| Crystal | Space group | System | measured | Method | Remark | Result |
|---|---|---|---|---|---|---|
| V$_3$Ir | Fm-3m, No. 225 | - | V3Ir (A15, Pm-3n): band gap 0 eV (a metal, no gap) | GGA-PBEsol | - | calculated band gap 0.00 eV |
| Ta$_5$Ti$_3$C$_4$ | Cm, No. 8 | - | - | MACE-MPA-0 (machine-learned potential) | - | largest normal-mode wavenumber at the simulation cell's Brillouin-zone center 628.1 cm⁻¹ |
| HfSn$_2$S$_5$Se | Cm, No. 8 | -4.5% uniaxial deformation along [001], cell otherwise fixed | - | r2SCAN+D3(BJ) | without LO-TO splitting | highest-frequency Γ mode without LO–TO splitting 342 cm⁻¹ |
| Lu$_2$ZnIn | I4/mmm, No. 139 | - | - | HSE06 | - | calculated band gap 0.00 eV |
| SnB2TiSe6 | R-3 | - | - | SevenNet-l3i5 (machine-learned potential) | - | Hill shear modulus 14.20 GPa; Hill-averaged Young's modulus 37.50 GPa; elastic stiffness coefficient c$_{11}$ 68.05 GPa; elastic stiffness coefficient c$_{12}$ 28.91 GPa; elastic stiffness coefficient c$_{13}$ 23.76 GPa; elastic stiffness coefficient c$_{33}$ 39.12 GPa |
| YNiNS | R-3m, No. 166 | - | - | LDA | - | mean density of states in a window of roughly ±0.2 eV centred on E$_F$ 0.570 states/eV per atom |
| CsTlSnF$_6$ | P312, No. 149 | - | - | GGA-PBEsol | - | E$_f$ -2.49 eV/atom |
| Sr$_2$ZrTiO$_6$ | C2/m, No. 12 | +0.8% isotropic strain within the (001) plane | - | r²SCAN | - | ε(0) 90.2 |
| MnReGa$_2$Si$_2$ | Imma, No. 74 | - | - | vdW-DF-C09 | - | calculated band gap 0.28 eV |
| magnesium boron nitride | P4/mmm, No. 123 | at a pressure of 5 GPa | - | GGA-PBEsol | - | Hill shear modulus 47.01 GPa; Hill-averaged Young's modulus 126.7 GPa; elastic stiffness coefficient c$_{11}$ 310.0 GPa; elastic stiffness coefficient c$_{12}$ 40.03 GPa; elastic stiffness coefficient c$_{13}$ 62.74 GPa |
| Ni$_3$Bi | Fmmm, No. 69 | - | - | PBEsol+DMFT | - | calculated band gap 0.00 eV |
| antifluorite lithium telluride | - | -1% isotropic strain within the (001) plane | - | r2SCAN+D3(BJ) | - | E(ε) − E(0) 0.801 meV per atom; ⟨σ$_∥$⟩ (tension positive) -0.583 GPa |
| α-Ti | P63/mmc | -1% uniaxial strain along [11-20] | - | GGA-PBEsol | - | lowest optical-branch frequency at the BZ center (negative for an imaginary mode) 125.3 cm⁻¹ |
| LaYCuGe | Amm2, No. 38 | - | - | HSE06 | - | E$_f$ -0.61 eV/atom |
| Cs5HBr3F | Cm | - | - | GGA-PBEsol | - | average high-frequency dielectric constant 2.735; long-wavelength refractive index n$_∞$ averaged over polarisation directions 1.654 |
| SnGe$_2$Si$_2$ | Cm, No. 8 | - | - | optPBE-vdW | - | cell volume per atom 24.7 A^3/atom |
| Heusler ScPd$_2$Sn | Fm-3m, No. 225 | under uniaxial strain of +1% in the [001] direction | - | rev-vdW-DF2 | - | mean density of states in a window of roughly ±0.2 eV centred on E$_F$ 0.511 states/eV per atom; mean Fermi speed 4.866 10⁵ m/s; E(ε) − E(0) 0.184 meV per atom; tension-positive uniaxial stress 0.316 GPa |
| Co$_2$Ag$_3$ | R-3m, No. 166 | - | - | r²SCAN | - | magnetization M 0.76 Bohr magnetons per atom |
| Ga$_2$AlB$_2$P$_5$ | Cm, No. 8 | - | - | r2SCANh+SOC | - | calculated direct gap E$_g$,dir 1.291 eV |
| GeSi$_9$ | Imm2, No. 44 | - | - | MS-B86bl | - | hole effective mass (harmonic mean over directions) 0.238 mₑ |
| InGaBP$_3$ | P3m1, No. 156 | -0.5% isotropic strain within the (0001) plane | - | MN15 | - | calculated band gap 2.57 eV |
| HfAuAgZn | F-43m | - | - | optB86b-vdW | - | mean density of states in a window of roughly ±0.2 eV centred on E$_F$ 0.370 states/eV per atom; mean Fermi speed 6.291 10⁵ m/s |
| Mg$_4$Hg$_2$Te$_3$S$_3$ | P1, No. 1 | - | - | r2SCAN+D3(BJ)-ATM | - | calculated band gap 1.53 eV |
| CsRb$_2$LaI$_6$ | R3, No. 146 | - | - | r²SCAN | - | cell volume per atom 56.6 A^3/atom |